First-principles data

Formula & Space group & Theory & Mean Co–neighbor distance (15 nearest neighbors) [Å] \\
\hline
iron cobalt boride FeCoB & No. 46 & r2SCAN & 2.474 \\